Simulation summary

crystal; system; theory; remark; result
originally adsorbate-free Si(111) in the (2×2) adatom/rest-atom reconstruction, with 2.6 H nm⁻² added by adsorption; reaction 1/2 H2(g) → H(surface), 1.53 nm² cell; RPBE//r2SCAN+rVV10; "r2SCAN+rVV10 missed its lab check on metals; a rebuilt layer, which a real surface needn't reach"; "average ΔE of reaction over the coverage range from zero to the present coverage -0.86 eV; coverage-averaged reaction energy, 1.3 nm⁻² → this coverage -0.99 eV"
initially bare Al(111), after adsorbing 29.0 O per nm²; reaction H2O(g) → O(surface) + H2(g), 0.83 nm² cell; rev-vdW-DF2//r2SCAN+rVV10; "r2SCAN+rVV10 missed its lab check; a rebuilt layer, which a real surface needn't reach"; average ΔE of reaction over the coverage range from zero to the present coverage -2.63 eV